Relaxed structures from a DFT study of S on Te's site at the Cd core of the 30° Shockley partial in CdTe (F-43m)

They can include metastable forms and reference structures, such as a clean host or a free molecule. Learned potentials proposed many of the starting structures, and made any amorphous part.

The defect in the dipole's cell (Cd288STe287, charge +2), relaxed in r2SCAN:
576
Lattice="24.8616 -22.7179 1.0841 23.4425 22.7179 -1.3517 0 0 18.5481" pbc="T T T"
Cd 33.175 11.823 -0.661
Cd 17.094 11.785 -0.559
Te 17.129 14.644 -0.551
Te 27.88 7.075 -0.458
Cd 22.486 7.997 -0.457
Cd 30.539 8.038 -0.525
Te 22.478 10.841 -0.49
Te 30.512 10.865 -0.544
Cd 25.156 11.793 -0.486
Te 25.177 14.634 -0.453
Cd 19.825 15.57 -0.467
Cd 27.852 15.594 -0.492
Cd 27.957 4.245 -0.369
Te 19.894 18.421 -0.379
Te 27.906 18.434 -0.397
Cd 22.59 19.38 -0.351
Cd 25.499 0.462 -0.167
Cd 33.485 0.516 -0.132
Cd 31.1 -3.34 0.092
Te 36.612 -4.182 0.19
Te 17.765 -8.047 0.345
Cd 36.598 -7.067 0.315
Cd 14.98 -3.343 0.325
Cd 12.403 -7.163 0.616
Cd 39.302 -3.312 0.614
Te 12.366 -4.351 0.732
Te 9.725 -8.075 0.752
Cd 7.139 -3.323 0.888
Te 47.625 -0.494 0.89
Te 39.522 -0.415 0.933
Cd 44.968 0.469 0.937
Te 7.281 -0.479 1.064
Cd 4.628 0.503 1.107
Te 4.888 3.332 1.334
Cd 7.591 4.273 1.363
Cd 39.725 4.312 1.353
Te 7.66 7.117 1.443
Te 39.892 7.119 1.413
Cd 10.367 8.016 1.543
Cd 37.232 1.018 1.569
Te 13.129 3.206 1.633
S 37.246 3.515 1.613
Cd 34.54 8.11 1.63
Cd 13.071 11.82 1.628
Te 15.767 7.073 1.719
Te 34.532 10.918 1.653
Cd 15.778 4.225 1.779
Te 31.899 7.101 1.787
Cd 18.454 8.003 1.809
Te 18.449 10.854 1.766
Te 26.5 10.853 1.833
Cd 21.135 11.788 1.826
Cd 29.17 11.811 1.78
Te 29.177 14.645 1.822
Te 21.245 3.294 1.914
Cd 31.933 4.277 1.875
Te 23.849 7.068 1.868
Cd 26.522 8.016 1.859
Te 21.166 14.635 1.851
Cd 23.85 15.586 1.869
Cd 26.6 19.404 1.934
Te 29.304 3.286 1.96
Cd 23.924 4.23 1.954
Te 23.918 18.43 1.96
Te 18.76 -0.491 2.096
Cd 13.642 0.389 2.125
Cd 21.432 0.462 2.102
Te 26.846 -0.496 2.164
Te 34.94 -0.41 2.19
Cd 29.501 0.461 2.155
Te 24.369 -4.263 2.356
Te 32.522 -4.221 2.424
Cd 18.995 -3.315 2.402
Cd 27.043 -3.33 2.35
Te 21.713 -19.419 2.528
Cd 24.4 -18.446 2.455
Te 24.475 -15.61 2.534
Cd 27.16 -14.656 2.507
Te 27.183 -11.813 2.518
Cd 29.867 -10.868 2.535
Te 21.776 -8.044 2.529
Te 29.863 -8.018 2.479
Cd 24.449 -7.101 2.468
Cd 32.549 -7.087 2.536
Cd 35.214 -3.3 2.476
Cd 19.14 -14.661 2.629
Te 35.248 -11.842 2.609
Cd 21.807 -10.879 2.565
Te 37.949 -8.027 2.644
Te 16.357 -4.297 2.605
Te 19.131 -11.832 2.67
Cd 16.419 -7.121 2.67
Cd 40.645 -7.119 2.84
Cd 13.775 -10.895 2.854
Te 13.76 -8.078 2.914
Te 40.695 -4.25 2.911
Cd 43.419 -3.355 3.023
Cd 8.407 -7.118 3.084
Cd 11.095 -3.299 3.07
Te 8.434 -4.288 3.193
Te 43.597 -0.507 3.237
Te 11.164 -0.48 3.264
Cd 40.978 0.51 3.254
Te 3.346 -0.473 3.45
Cd 8.56 0.566 3.379
Cd 0.677 0.475 3.484
Te 41.112 3.32 3.606
Te 8.954 3.364 3.687
Cd 38.589 8.1 3.741
Cd 35.977 4.334 3.752
Cd 11.707 4.242 3.861
Te 11.703 7.087 3.886
Te 35.924 7.138 3.901
Cd 14.401 7.999 4.03
Te 14.411 10.862 3.961
Cd 33.179 11.835 3.986
Te 17.218 3.309 4.114
Te 19.82 7.087 4.142
Cd 30.537 8.041 4.104
Te 22.483 10.856 4.149
Te 30.515 10.87 4.093
Cd 17.098 11.793 4.078
Te 17.127 14.651 4.078
Cd 27.857 15.604 4.148
Te 33.358 3.335 4.16
Cd 19.896 4.251 4.226
Te 27.878 7.075 4.178
Cd 22.504 8.016 4.185
Cd 25.162 11.803 4.154
Te 25.181 14.644 4.186
Cd 19.824 15.568 4.17
Te 27.915 18.445 4.244
Te 25.287 3.289 4.285
Cd 27.948 4.243 4.271
Te 19.89 18.419 4.255
Cd 22.585 19.378 4.283
Te 22.796 -0.482 4.443
Te 14.938 -0.505 4.545
Te 30.868 -0.5 4.486
Cd 17.557 0.508 4.464
Cd 25.466 0.458 4.458
Cd 33.476 0.532 4.481
Cd 28.417 -18.445 4.747
Te 20.342 -4.259 4.727
Te 28.42 -4.259 4.678
Cd 23.008 -3.311 4.663
Cd 31.101 -3.338 4.725
Te 25.725 -19.406 4.766
Cd 20.37 -18.444 4.828
Te 28.497 -15.604 4.821
Cd 25.83 -10.877 4.833
Te 25.807 -8.036 4.788
Cd 20.429 -7.092 4.844
Cd 28.486 -7.103 4.789
Te 36.626 -4.188 4.83
Te 20.459 -15.616 4.938
Cd 23.141 -14.658 4.853
Cd 31.19 -14.665 4.854
Te 23.15 -11.823 4.879
Te 31.216 -11.815 4.855
Cd 33.912 -10.898 4.929
Te 33.916 -8.03 4.862
Cd 36.597 -7.073 4.945
Cd 15.031 -3.307 4.923
Cd 17.804 -10.872 4.995
Te 17.765 -8.047 4.987
Te 15.127 -11.808 5.162
Cd 12.418 -7.143 5.242
Te 12.414 -4.324 5.334
Cd 39.34 -3.382 5.252
Te 9.738 -8.061 5.392
Cd 7.147 -3.303 5.524
Te 47.609 -0.494 5.514
Te 39.618 -0.513 5.58
Cd 44.954 0.471 5.565
Te 7.371 -0.465 5.746
Cd 12.474 0.393 5.678
Cd 4.697 0.489 5.785
Te 4.901 3.326 5.977
Cd 7.606 4.265 6.016
Cd 39.942 4.356 5.982
Te 39.929 7.162 6.048
Te 7.666 7.11 6.097
Cd 37.241 0.734 6.198
Te 13.023 3.2 6.168
Te 37.237 3.492 6.188
Cd 10.378 7.991 6.231
Cd 34.558 8.059 6.237
Te 34.542 10.882 6.276
Cd 13.063 11.82 6.267
Cd 15.737 4.124 6.387
Te 15.736 7.002 6.354
Te 31.903 7.099 6.415
Cd 18.415 7.973 6.448
Te 18.435 10.83 6.402
Cd 29.175 11.815 6.418
Cd 31.97 4.279 6.473
Te 23.859 7.074 6.508
Cd 26.531 8.022 6.498
Te 26.504 10.858 6.471
Cd 21.121 11.772 6.466
Te 21.156 14.623 6.488
Te 29.183 14.649 6.459
Cd 23.839 15.577 6.508
Te 21.259 3.298 6.561
Te 29.329 3.29 6.582
Cd 23.934 4.238 6.599
Te 23.906 18.422 6.596
Cd 26.587 19.391 6.571
Te 18.832 -0.498 6.799
Te 26.838 -0.49 6.788
Te 34.858 -0.501 6.813
Cd 21.49 0.471 6.778
Cd 29.496 0.463 6.786
Te 24.37 -4.256 6.985
Cd 18.991 -3.334 7.047
Cd 27.044 -3.323 6.984
Te 21.687 -19.415 7.138
Cd 24.379 -18.45 7.078
Cd 27.151 -14.66 7.136
Te 29.848 -8.034 7.114
Cd 24.454 -7.094 7.102
Te 32.49 -4.259 7.059
Cd 35.182 -3.364 7.112
Te 24.467 -15.614 7.165
Te 27.174 -11.818 7.152
Cd 21.824 -10.862 7.202
Cd 29.858 -10.882 7.165
Te 21.779 -8.03 7.163
Cd 32.535 -7.118 7.168
Cd 19.171 -14.628 7.269
Te 35.248 -11.86 7.26
Te 19.148 -11.807 7.307
Te 37.947 -8.03 7.281
Cd 16.415 -7.102 7.306
Te 16.342 -4.28 7.252
Cd 13.771 -10.885 7.49
Cd 40.649 -7.146 7.487
Te 13.755 -8.068 7.552
Te 40.711 -4.282 7.57
Cd 8.413 -7.109 7.723
Cd 43.426 -3.361 7.665
Cd 11.129 -3.347 7.673
Te 8.449 -4.278 7.828
Te 43.623 -0.514 7.885
Cd 41.005 0.508 7.903
Te 11.399 -0.564 8.05
Te 3.304 -0.482 8.062
Cd 0.644 0.482 8.106
Cd 8.71 0.491 8.101
Te 8.971 3.31 8.339
Te 41.185 3.313 8.28
Cd 38.596 8.096 8.379
Cd 11.737 4.088 8.531
Te 11.719 6.979 8.544
Cd 35.869 4.383 8.558
Te 35.912 7.182 8.566
Te 14.404 10.845 8.593
Cd 33.186 11.805 8.606
Cd 14.387 7.982 8.656
Cd 30.547 8.033 8.743
Te 30.517 10.86 8.728
Cd 17.093 11.777 8.716
Te 17.129 14.635 8.725
Te 17.159 3.274 8.755
Te 33.289 3.31 8.818
Te 19.803 7.057 8.772
Te 27.886 7.072 8.815
Cd 22.487 7.997 8.82
Te 22.476 10.842 8.786
Cd 25.155 11.792 8.791
Te 25.175 14.634 8.822
Cd 19.823 15.565 8.808
Cd 27.851 15.593 8.785
Te 25.306 3.292 8.921
Cd 19.854 4.211 8.857
Cd 27.97 4.241 8.898
Te 19.895 18.415 8.898
Te 27.904 18.433 8.879
Cd 22.59 19.378 8.924
Te 14.68 -0.6 9.021
Cd 17.365 0.453 9.033
Te 22.837 -0.487 9.101
Te 30.853 -0.512 9.12
Cd 25.499 0.463 9.105
Cd 33.471 0.505 9.122
Te 28.41 -4.265 9.314
Cd 23.018 -3.319 9.3
Te 25.71 -19.402 9.391
Cd 28.403 -18.444 9.371
Te 25.804 -8.036 9.425
Cd 28.484 -7.109 9.427
Te 20.353 -4.261 9.368
Cd 31.092 -3.349 9.363
Cd 20.429 -18.44 9.488
Te 28.486 -15.603 9.453
Cd 23.155 -14.655 9.493
Cd 31.173 -14.655 9.485
Te 23.155 -11.819 9.517
Te 31.21 -11.808 9.49
Cd 25.835 -10.877 9.473
Te 33.913 -8.024 9.498
Cd 20.432 -7.093 9.485
Te 36.623 -4.198 9.467
Te 20.474 -15.611 9.577
Cd 17.803 -10.869 9.632
Cd 33.903 -10.884 9.56
Te 17.765 -8.045 9.617
Cd 36.599 -7.08 9.586
Cd 14.981 -3.344 9.598
Te 15.127 -11.808 9.794
Cd 12.403 -7.165 9.89
Cd 39.335 -3.381 9.886
Te 9.728 -8.088 10.024
Te 12.366 -4.354 10.005
Cd 7.138 -3.324 10.165
Te 39.604 -0.507 10.208
Te 47.633 -0.496 10.165
Cd 44.978 0.467 10.215
Te 7.279 -0.48 10.34
Cd 4.625 0.502 10.382
Te 4.88 3.331 10.606
Cd 7.585 4.271 10.637
Cd 39.944 4.363 10.615
Te 7.656 7.114 10.716
Te 39.932 7.167 10.688
Cd 37.235 0.75 10.846
Cd 10.364 8.011 10.817
Te 13.128 3.205 10.907
Te 37.24 3.506 10.906
Cd 34.548 8.086 10.902
Te 34.538 10.901 10.925
Cd 13.068 11.812 10.902
Te 15.765 7.073 10.993
Te 18.447 10.853 11.044
Cd 15.778 4.224 11.053
Cd 31.943 4.276 11.139
Te 23.855 7.067 11.142
Te 31.903 7.096 11.061
Cd 18.453 8.002 11.085
Cd 26.529 8.012 11.133
Te 26.504 10.849 11.106
Cd 21.133 11.787 11.102
Cd 29.176 11.805 11.054
Te 21.163 14.634 11.128
Te 29.18 14.64 11.095
Cd 23.847 15.586 11.145
Te 21.254 3.296 11.188
Te 29.31 3.283 11.233
Cd 23.936 4.228 11.23
Te 23.916 18.43 11.237
Cd 26.598 19.403 11.209
Te 18.762 -0.49 11.371
Te 26.844 -0.496 11.438
Cd 13.643 0.388 11.397
Cd 21.435 0.464 11.377
Cd 29.5 0.457 11.428
Te 34.858 -0.504 11.454
Te 24.367 -4.259 11.63
Cd 27.041 -3.329 11.623
Cd 24.408 -18.449 11.729
Cd 24.454 -7.095 11.742
Te 32.489 -4.263 11.697
Cd 35.181 -3.369 11.748
Cd 18.996 -3.313 11.676
Te 21.722 -19.421 11.799
Te 24.476 -15.613 11.807
Cd 27.16 -14.661 11.78
Te 27.178 -11.819 11.792
Cd 21.823 -10.864 11.839
Cd 29.862 -10.883 11.809
Te 21.779 -8.032 11.803
Te 29.848 -8.035 11.753
Cd 32.535 -7.123 11.81
Cd 19.176 -14.625 11.904
Te 19.145 -11.804 11.944
Te 35.245 -11.848 11.883
Te 37.947 -8.036 11.92
Cd 16.419 -7.121 11.943
Te 16.358 -4.297 11.879
Cd 13.776 -10.898 12.128
Cd 40.647 -7.145 12.125
Te 13.761 -8.081 12.188
Te 40.706 -4.281 12.206
Cd 43.422 -3.363 12.302
Cd 11.094 -3.3 12.343
Cd 8.412 -7.128 12.356
Te 8.436 -4.296 12.466
Te 11.164 -0.481 12.536
Te 43.612 -0.514 12.516
Cd 40.995 0.51 12.531
Te 3.346 -0.473 12.726
Cd 8.56 0.566 12.653
Cd 0.677 0.475 12.762
Te 41.184 3.314 12.918
Te 8.952 3.364 12.96
Cd 38.598 8.095 13.024
Cd 11.706 4.242 13.134
Te 11.701 7.087 13.161
Te 35.913 7.184 13.218
Te 14.409 10.862 13.238
Cd 35.874 4.387 13.28
Cd 14.4 7.999 13.305
Cd 33.189 11.82 13.261
Te 17.22 3.309 13.387
Te 19.821 7.087 13.416
Cd 30.546 8.033 13.386
Te 22.484 10.856 13.422
Te 30.522 10.862 13.368
Cd 17.097 11.79 13.359
Cd 25.163 11.802 13.425
Te 17.126 14.648 13.369
Cd 19.823 15.568 13.448
Cd 27.858 15.603 13.42
Te 33.292 3.31 13.471
Cd 19.898 4.251 13.498
Te 27.886 7.07 13.454
Cd 22.505 8.015 13.457
Te 25.182 14.642 13.459
Te 19.888 18.418 13.539
Te 27.916 18.443 13.517
Te 25.301 3.29 13.563
Cd 27.968 4.237 13.555
Cd 22.584 19.378 13.561
Te 22.799 -0.48 13.719
Cd 17.557 0.508 13.738
Cd 25.47 0.459 13.735
Te 14.939 -0.506 13.817
Te 30.858 -0.511 13.761
Cd 33.474 0.505 13.764
Cd 23.009 -3.309 13.939
Te 25.721 -19.406 14.047
Cd 28.414 -18.448 14.024
Te 20.343 -4.255 14.002
Te 28.41 -4.265 13.953
Cd 31.09 -3.349 13.998
Cd 20.429 -18.44 14.128
Te 28.496 -15.606 14.097
Cd 23.152 -14.654 14.13
Cd 31.189 -14.669 14.13
Te 31.215 -11.819 14.13
Cd 25.834 -10.877 14.109
Te 25.804 -8.037 14.063
Te 33.915 -8.038 14.137
Cd 20.43 -7.089 14.12
Cd 28.483 -7.108 14.064
Te 36.622 -4.198 14.103
Te 20.473 -15.611 14.213
Te 23.154 -11.819 14.154
Cd 33.911 -10.904 14.206
Cd 36.596 -7.08 14.222
Cd 15.031 -3.308 14.196
Cd 17.804 -10.867 14.272
Te 17.765 -8.043 14.262
Te 15.129 -11.809 14.436
Cd 12.418 -7.145 14.515
Cd 39.335 -3.376 14.524
Te 12.415 -4.326 14.607
Te 9.741 -8.072 14.665
Cd 7.149 -3.305 14.795
Te 39.609 -0.503 14.847
Te 47.609 -0.495 14.792
Cd 44.955 0.473 14.847
Cd 12.475 0.392 14.949
Te 7.372 -0.467 15.02
Cd 4.698 0.489 15.061
Te 4.903 3.326 15.253
Cd 7.607 4.266 15.291
Cd 39.948 4.352 15.257
Te 39.932 7.16 15.329
Te 13.023 3.2 15.441
Te 7.667 7.111 15.373
Cd 37.241 0.744 15.501
Cd 10.379 7.993 15.507
Cd 13.064 11.825 15.544
Te 37.249 3.499 15.62
Te 15.736 7.003 15.628
Cd 34.554 8.07 15.559
Te 34.541 10.89 15.571
Cd 15.737 4.125 15.66
Te 31.903 7.095 15.705
Cd 18.416 7.972 15.722
Te 18.437 10.829 15.68
Te 26.505 10.857 15.742
Cd 21.122 11.772 15.74
Cd 29.176 11.814 15.688
Te 29.185 14.649 15.73
Te 21.26 3.298 15.834
Cd 31.982 4.274 15.81
Te 23.859 7.074 15.78
Cd 26.532 8.021 15.769
Te 21.159 14.622 15.764
Cd 23.841 15.577 15.781
Cd 26.589 19.391 15.844
Te 29.337 3.29 15.882
Cd 23.935 4.237 15.87
Te 23.908 18.422 15.871
Te 18.832 -0.497 16.074
Te 26.842 -0.49 16.066
Te 34.856 -0.5 16.097
Cd 21.49 0.471 16.053
Cd 29.501 0.461 16.065
Te 24.37 -4.256 16.261
Te 32.485 -4.26 16.332
Cd 18.991 -3.334 16.323
Cd 27.045 -3.323 16.262
Cd 24.386 -18.45 16.369
Te 24.469 -15.613 16.445
Cd 27.153 -14.659 16.413
Te 27.174 -11.818 16.429
Cd 29.858 -10.882 16.441
Te 21.78 -8.029 16.439
Te 29.847 -8.034 16.389
Cd 24.455 -7.094 16.378
Cd 32.533 -7.119 16.44
Cd 35.174 -3.362 16.378
Te 21.697 -19.416 16.454
Cd 19.172 -14.627 16.54
Te 35.249 -11.858 16.538
Cd 21.825 -10.862 16.476
Te 16.342 -4.279 16.527
Te 19.148 -11.806 16.581
Te 37.946 -8.024 16.56
Cd 16.415 -7.101 16.583
Cd 13.771 -10.884 16.762
Te 13.755 -8.066 16.826
Cd 40.644 -7.122 16.768
Te 40.693 -4.254 16.86
Cd 43.415 -3.354 16.941
Cd 11.13 -3.347 16.945
Cd 8.414 -7.11 16.991
Te 8.45 -4.278 17.099
Te 43.603 -0.506 17.16
Cd 40.99 0.529 17.178
Te 11.401 -0.564 17.322
Te 3.305 -0.482 17.337
Cd 0.645 0.482 17.383
Cd 8.712 0.492 17.373
Te 8.974 3.311 17.612
Te 41.131 3.327 17.6
Cd 38.59 8.104 17.656
Cd 11.739 4.09 17.804
Te 11.721 6.981 17.818
Te 35.921 7.159 17.877
Cd 14.389 7.985 17.93
Te 14.406 10.849 17.868
Te 17.157 3.274 18.027
Te 19.803 7.056 18.045
Te 33.353 3.325 18.142
Cd 19.852 4.21 18.128
Cd 35.968 4.362 18.059
Te 25.298 3.29 18.197
Te 14.679 -0.598 18.297
Cd 17.365 0.453 18.307
Te 22.837 -0.488 18.376
Te 30.869 -0.502 18.401
Cd 28.41 -18.441 18.65
Te 20.353 -4.263 18.644
Te 28.418 -4.259 18.591
Cd 23.018 -3.321 18.576
Te 25.719 -19.403 18.677
Te 28.489 -15.6 18.73
Cd 25.833 -10.876 18.749
Te 25.806 -8.035 18.7
Cd 28.486 -7.104 18.703
Cd 20.387 -18.441 18.785
Cd 23.149 -14.656 18.77
Cd 31.175 -14.65 18.761
Te 23.152 -11.821 18.792
Te 31.213 -11.803 18.766
Cd 33.905 -10.876 18.836
Te 33.914 -8.014 18.774
Cd 20.432 -7.095 18.761
Te 20.465 -15.613 18.853
Cd 17.805 -10.871 18.907
Te 15.126 -11.804 19.068
